crystal	symmetry	system	functional	energy of substitution [eV]
ordered Ge0.75Si0.25	P6_3mc, hexagonal	Sb_Si center, 1 of 8 replaced	PET-OMAD-S (machine-learned potential)	0.65